First-principles data

Formula; Symmetry; Case; Theory; Remark; Substitution energy [eV]
WMoSeTe3; Pmm2; Br substituting for Te (site 1 of 3), 1 in 12; rev-vdW-DF2; -; 0.30
fluorite-type In2Au; -; As_Au defect, site fraction 1/8; r2SCAN; doubtful; 1.04
chalcopyrite InCuTe2; -; Si_Cu defect, site fraction 1/8; PET-OMat-S (machine-learned potential); -; 2.07
CaHBr2; P-1, #2; I_Br defect (site 2 of 2), site fraction 1/16; r2SCAN+SOC; doubtful: it includes the strain energy of another functional's geometry; 0.65
4Ha-NbSe2; -; W_Nb defect (site 3 of 3), site fraction 1/12; r2SCAN+D3(BJ); -; 1.23
wurtzite GaAs; P63mc; Ni substituting for Ga, 1 in 18; SevenNet-l3i5 (machine-learned potential); -; 1.17
Al5RuMo2; P4/mmm, #123; Fe_Ru defect, site fraction 1/4; PET-OMat-S (machine-learned potential); -; -0.19
YNi3AuB; P-31m; C substituting for B, 1 in 6; optB88-vdW; doubtful: it includes the strain energy of another functional's geometry; 1.06
Pd2B; Pnnm, #58; Zn_Pd defect, site fraction 1/16; OFR2; doubtful: it includes the strain energy of another functional's geometry; 1.07
PdTe2; P-3m1, #164; Au_Pd defect, site fraction 1/9; r2SCAN; -; 0.91
Zr3Ta2C5; C2/m; Hf substituting for Ta, 1 in 6; HSE06; -; -0.57
MgCdSSe; Pm; As substituting for S (next to 3 Cd and 1 Mg), 1 in 8; r2SCAN+D4; -; 3.03
Sc2LaMg9; C2/m, #12; Ti_Sc defect, site fraction 1/6; LDA; doubtful: it includes the strain energy of another functional's geometry; 1.19
Sn2Ni4CaSr; P-6m2, #187; Sb_Sn defect, site fraction 1/8; HSE06; -; -0.67
cation-ordered rock salt NbLi3O4; -; Ga_Nb defect, site fraction 1/4; SevenNet-l3i5 (machine-learned potential); -; 6.95
AgV4Te8; I-4m2, #119; Se_Te defect (4-fold site), site fraction 1/16; HSE06; doubtful: the cells may differ in a second way, such as a distortion that only some of them made, so their differences needn't come from the stated change; -0.45
ScYLi2Se4; P2/m, #10; Pb_Sc defect, site fraction 1/4; optB88-vdW; doubtful: it includes the strain energy of another functional's geometry; 4.26
Pb4Hf3TiO12; Pm; Al substituting for Pb (site 3 of 3), 1 in 8; BEEF-vdW; doubtful: it includes the strain energy of another functional's geometry; -0.45
A15 AlMo3; Pm-3n, #223; Li_Mo defect, site fraction 1/24; PET-OMAD-S (machine-learned potential); -; 1.75
PtLaGe2; P2_1/m, #11; Al_Ge defect (3-fold site), site fraction 1/16; HSE06; doubtful: it includes the strain energy of another functional's geometry; 0.14
Ir4WTa3; Pmmm, #47; Ag_Ir defect (next to 4 Ir and 8 Ta), site fraction 1/16; r2SCAN+D3(BJ); -; 2.05
chalcopyrite AlAgTe2; -; Cl_Te defect, site fraction 1/16; r2SCAN+SOC; doubtful: it includes the strain energy of another functional's geometry; 0.78
W2TiMoSe8; Pmm2; Br substituting for Se (next to 1 Mo and 2 W), 1 in 16; HSE06; doubtful: it includes the strain energy of another functional's geometry; 1.08
InSc2Y3N6; Cm, #8; Pb_Y defect (site 2 of 3), site fraction 1/6; r2SCAN; -; 6.27